First-principles data

compound & space group & system & method & result & experiment \\
\hline
trigonal Ni₂Cu & P3̄m1 & under biaxial strain of -0.75% in the (0001) plane & DFT (PBEsol) & cell length a 2.447 Å; unit cell dimension c 6.102 Å; theoretical density 9.497 g/cm³; mean nearest-neighbor separation 2.442 Å; shortest Ni nearest-neighbour distance 2.440 Å; maximum first-shell bond length around nickel 2.495 Å & - \\
orthorhombic H₄CrO₂I₂ & Pmna & at 2.5 gigapascals & rev-vdW-DF2 & reflectance R at λ = 589 nm 14.33 %; real part of the complex refractive index at 589 nm 2.209; extinction coefficient at 589 nm 0.129; real part of the complex refractive index at 193 nm 2.196; extinction coefficient at 193 nm 0.972 & - \\
orthorhombic Fe₃Pd₂Ni & Imma & - & r2SCAN meta-GGA & cell length a 3.709 Å; cell length b 7.401 Å; unit cell dimension c 11.27 Å; theoretical density 9.427 g/cm³; mean nearest-neighbor separation 2.561 Å & - \\
tetragonal Y₂AgZn₄Ga₃ & P4̄m2 & - & HISS & calculated energy gap 0.0 eV & - \\
tetragonal CoIn₂S₄ & I4̄ & - & DFT (PBEsol) & average electron effective mass 0.86 m_e & - \\
trigonal silicon carbide & P3m1 & - & PET-OMat-S (machine-learned potential) & compression modulus 190 GPa & SiC (β (cubic), F-43m): bulk modulus 224 GPa \\
orthorhombic In₃GaAs₄ & Amm2 & (001) plane strained biaxially by +4.5%, remaining dimensions unchanged & DFT (PBEsol) & E_strain 40.97 meV/atom; mean in-plane stress σ∥ (positive = tensile) 4.670 GPa & - \\
V4CuNi3 & Fmm2 & - & r2SCAN meta-GGA & maximum first-shell bond length around copper 2.657 Å & - \\
orthorhombic Ni₂SnSb & Amm2 & - & r2SCAN meta-GGA & calculated energy gap 0.0 eV & - \\
orthorhombic CdMgSeTe & Pmn2₁ & - & PET-OMat-S (machine-learned potential) & enthalpy of formation -0.8 eV per atom & - \\
tetragonal MgRh₂CoC & P4/mmm & - & MS2 & total magnetic moment per atom 0.2 μ_B/atom & - \\
trigonal Pb₃Nb₂SnO₉ & P3̄m1 & - & PBEsol+DMFT & max. long-lived d moment (PM state) 0.366 μB; maximum instantaneous local moment of a d shell 1.499 μB; quasiparticle mass renormalisation 1.370 & - \\